Calculated properties

compound  system  functional  remark  result
amorphous HfO2 with 6.7 OH per nm²  HfCl4 adsorbed on a full inhibitor layer of acetylacetone (enol) (bound by Hacac + OH* → C5H7O2* + H2O; 3.3 per nm²), 1.19 nm² cell, gas at 10 Pa  transition-state theory on ωB97M-V//r2SCAN+rVV10  not checked against measurements; one patch of a glass that a learned potential made; the adsorbed precursor has a lower state, perhaps behind a barrier; with estimated vibrations  log10(θ) at adsorption-desorption equilibrium for the intact molecule, 250 °C, reactions ignored -7.0
methyl-terminated amorphous SiO2 with residual OH (2.8 Si-CH3 and 1.4 OH per nm²), a model of SiOCH  H2 adsorbed on a full inhibitor layer of (dimethylamino)dimethyl(octyl)silane (bound by SiMe2(nOct)(NMe2) + H* → SiC10H23* + C2H7N; 0.7 per nm²), 1.45 nm² cell, gas at 10 Pa  transition-state theory on ωB97M-V//r2SCAN+rVV10  r2SCAN+rVV10 missed its lab check on layers' densities and losses; one patch of a glass that a learned potential made; the slab may have a lower form  log10(θ) at adsorption-desorption equilibrium for the intact molecule, 250 °C, reactions ignored -7.6
hydroxylated rutile SnO2 (110) slab with 4.7 terminal OH/nm² and 4.7 bridging OH/nm²  tricarbonyl(2,3-dimethylbutadiene)ruthenium adsorbed, 1.29 nm² cell, gas at 10 Pa  transition-state theory on HSE06-D3(BJ)//r2SCAN+rVV10  not checked against measurements; sensitive to the slab's thickness  log10(θ) at adsorption-desorption equilibrium for the intact molecule, 250 °C, reactions ignored -7.7
clean tungsten (110) surface  bis(diethylamino)silane adsorbed on a full inhibitor layer of aniline (bound by aniline → C6H6N* + ½ H2; 2.7 per nm²), 1.48 nm² cell, gas at 10 Pa  transition-state theory on optB88-vdW//r2SCAN+rVV10  not checked against measurements; with estimated vibrations  log10(θ) at adsorption-desorption equilibrium for the intact molecule, 250 °C, reactions ignored -5.8
clean copper (111) surface  tetraisopropoxohafnium adsorbed on a full inhibitor layer of acetic acid (bound by AcOH → C2H3O2* + ½ H2; 6.7 per nm²), less one molecule per cell,, 1.48 nm² cell, gas at 10 Pa  transition-state theory on rev-vdW-DF2//r2SCAN+rVV10  not checked against measurements; with estimated vibrations  log10(θ) at adsorption-desorption equilibrium for the intact molecule, 250 °C, reactions ignored -10.0
clean (100) surface of TiN  (1,3-cyclohexadiene)(p-cymene)ruthenium adsorbed on a full inhibitor layer of acetylacetone (enol) (bound by Hacac → C5H7O2* + ½ H2; 3.4 per nm²), 1.78 nm² cell, gas at 10 Pa  transition-state theory on rev-vdW-DF2//r2SCAN+rVV10  not checked against measurements; its electronic state is in doubt; with estimated vibrations  log10(θ) at adsorption-desorption equilibrium for the intact molecule, 250 °C, reactions ignored -9.7
clean ruthenium (0001) surface  tetrakis(dimethylamido)hafnium adsorbed on a full inhibitor layer of (dimethylamino)dimethyl(octyl)silane (bound by SiMe2(nOct)(NMe2) → SiC12H28N* + ½ H2; 1.9 per nm²), less one molecule per cell,, 1.57 nm² cell, gas at 10 Pa  transition-state theory on optB88-vdW//r2SCAN+rVV10  not checked against measurements; a better pose may have been missed; the reference layer relaxed to a lower form; with estimated vibrations  log10(θ) at adsorption-desorption equilibrium for the intact molecule, 250 °C, reactions ignored -3.7
Si(100)-(2×1) with two H per dimer, one on each dimer atom  MoOCl4 adsorbed, 1.18 nm² cell, gas at 10 Pa  transition-state theory on optB88-vdW//r2SCAN+rVV10  not checked against measurements; an electron probably moves on adsorption  log10(θ) at adsorption-desorption equilibrium for the intact molecule, 250 °C, reactions ignored -4.6
amorphous Si2N2O with 1.7 NH2, 3.4 OH and 3.4 NH per nm²  bis(ethylbenzene)molybdenum adsorbed, 1.18 nm² cell, gas at 10 Pa  transition-state theory on ωB97M-V//r2SCAN+rVV10  not checked against measurements; one patch of a glass that a learned potential made; the slab has a lower form  log10(θ) at adsorption-desorption equilibrium for the intact molecule, 250 °C, reactions ignored -4.5
bare Co(0001)  H2O adsorbed on a full inhibitor layer of ethanol (bound by EtOH → C2H5O* + ½ H2; 5.4 per nm²), 1.47 nm² cell, gas at 10 Pa  transition-state theory on optB88-vdW//r2SCAN+rVV10  r2SCAN+rVV10 missed its lab check on layers' densities and losses; includes a rearrangement of the surface  log10(θ) at adsorption-desorption equilibrium for the intact molecule, 250 °C, reactions ignored -13.2
clean molybdenum (110) surface  (tert-butylimido)tris(dimethylamido)tantalum adsorbed on a full inhibitor layer of (dimethylamino)trimethylsilane (bound by SiMe3(NMe2) → SiC5H14N* + ½ H2; 2.0 per nm²), less one molecule per cell,, 1.54 nm² cell, gas at 10 Pa  transition-state theory on r2SCAN+rVV10  not checked against measurements; with estimated vibrations  log10(θ) at adsorption-desorption equilibrium for the intact molecule, 250 °C, reactions ignored 0.0
β-Si3N4(0001) with 6.0 Cl and 6.0 NH per nm²  tetrakis(ethylmethylamido)hafnium adsorbed, 1.50 nm² cell, gas at 10 Pa  transition-state theory on ωB97M-V//r2SCAN+rVV10  not checked against measurements  log10(θ) at adsorption-desorption equilibrium for the intact molecule, 250 °C, reactions ignored -8.2
clean C54-TiSi2(001)  MoCl5 adsorbed on a full inhibitor layer of bis(dimethylamino)dimethylsilane (bound by SiMe2(NMe2)2 → SiC4H12N* + C2H6N*; 1.3 per nm²), 1.57 nm² cell, gas at 10 Pa  transition-state theory on r2SCAN+rVV10  not checked against measurements; the inhibitors move aside, over an unknown barrier; the slab has a lower form; with estimated vibrations  log10(θ) at adsorption-desorption equilibrium for the intact molecule, 400 °C, reactions ignored 0.0
amorphous Al2O3 with 7.2 OH per nm²  MoO2Cl2 adsorbed on a full inhibitor layer of butylsilane (bound by SiH3(nBu) + H* → SiC4H11* + H2; 2.7 per nm²), less one molecule per cell,, 1.11 nm² cell, gas at 10 Pa  transition-state theory on optB88-vdW//r2SCAN+rVV10  not checked against measurements; one patch of a glass that a learned potential made; the slab has a lower form; with estimated vibrations  log10(θ) at adsorption-desorption equilibrium for the intact molecule, 400 °C, reactions ignored -8.7
hydroxylated monoclinic ZrO2 (-111) surface with a bridging OH density of 4.5 nm⁻²  HfCl4 adsorbed on a full inhibitor layer of acetic acid (bound by AcOH + OH* → C2H3O2* + H2O; 4.5 per nm²), 1.33 nm² cell, gas at 10 Pa  transition-state theory on r2SCAN+rVV10  not checked against measurements; the adsorbed precursor has a lower state, perhaps behind a barrier; with estimated vibrations  log10(θ) at adsorption-desorption equilibrium for the intact molecule, 250 °C, reactions ignored 0.0